HSE12 run on Ag1 B1 S2, slab cut parallel to the (001) plane, ≈9-Å-thick layer with the outermost S substituted by O, indices in the ordered crystal's lattice basis finished: ionization potential = 7.1 eV
DFT (r2SCAN) run on Bi1 S6 Sc3(010) surface (#11), film 3.8 angstroms in thickness finished: ionization potential = 6.5 eV
DFT (r2SCAN) run on Bi4 Cd1 Ga4 S1(010) surface (#160), film 8.9 angstroms in thickness finished: ionization potential = 4.5 eV
HSE06@PBE run on As4S3Te3, Se substituting for Te (6-fold site) in a sheet, 1 in 6 (remark: doubtful) finished: ionization potential = 6.1 eV
r2SCAN+D3(BJ)-ATM run on As1 O1 Y1 Zn1(11-20) surface (#166), film 5.9 angstroms in thickness finished: ionization potential = 4.3 eV
HISS run on Ga1 Ge2 Na5(001) surface (#11), film 8.1 angstroms in thickness finished: ionization potential = 2.8 eV
HSE03 run on As2 Ga3 In1 N2(11-20) surface (#156), film 7.2 angstroms in thickness finished: ionization potential = 5.1 eV
hybrid DFT (HSE06) run on Be1 P2 Rb4(11-20) surface (#166), film 8.6 angstroms in thickness finished: ionization potential = 2.7 eV
DFT (r2SCAN) run on CuC3NH4I, neutral H vacancy (V_H) (site 4 of 4) in a sheet, 40-atom simulation cell finished: ionization potential = 4.6 eV
TASK run on SiC (R3m), sheet, 1 layer finished: ionization potential = 5.1 eV; vs experiment: SiC (phase not stated): ionisation energy = 6.5 eV (approximate value)
DFT (PBEsol) run on BaSiF6 (Fm-3m), (110) surface, 15.1 Å film finished: ionization potential = 7.4 eV
optB88-vdW run on Ta3TeI7 (P63mc), sheet, 1 layer (remark: doubtful) finished: ionization potential = 5.3 eV
DFT (PBEsol) run on hexagonal trisodium phosphide(10-10) surface (#194), film 4.3 angstroms in thickness finished: ionization potential = 2.3 eV
DFT (LDA) run on In2GaP2Sb (I-4m2), (100) surface, 4.2 Å film finished: ionization potential = 4.7 eV
hybrid DFT (HSE06) run on In3PAs2 (Imm2), (100) surface, 8.5 Å film finished: ionization potential = 5.4 eV
DFT (LDA) run on Ba2BiSbO6 (C2/m), (010) surface, 6.0 Å film finished: ionization potential = 5.1 eV